Simulation summary

## V3Mo2Cr4 (P-3m1), (10-10) surface, 10.8 Å film
MACE-MPA-0 (machine-learned potential) results
E_surf: 3.13 J m⁻²

## Li2RaGeSe4 (I-42m), (100) facet, 3.5 Å film
N12-SX results
remark: doubtful: it includes the strain energy of another functional's geometry
E_surf: 0.35 J m⁻²